{"formula": "Mo3TiC2N2", "sg": "P3m1, no. 156", "case": "Si substitutional on C (next to 3 Mo and 3 Ti), 1 in 8", "xc": "PBEsol", "ΔE_sub [eV]": 2.3}
{"formula": "hexagonal Gd2O3", "sg": "P-3m1", "case": "Sc substituting for Gd, 1 in 12", "xc": "PBEsol", "net spin magnetic moment per cell [Bohr magnetons]": 77, "maximum atom-resolved spin moment [Bohr magnetons]": 6.782}
{"formula": "cubic CaSiO3 perovskite", "sg": "Pm-3m", "case": "Sb substituting for Ca, 1 in 8", "xc": "r2SCAN+D3(BJ)", "remark": "doubtful: the cell's symmetry or starting geometry may have kept it from a lower structure", "ΔE_sub [eV]": 10.0}
{"formula": "TaPd2Cu", "sg": "I4/mmm", "case": "(100) surface, 3.8 Å film", "xc": "r2SCAN+SOC", "density of states within about 0.2 eV of the Fermi energy [states/eV per atom]": 1.178}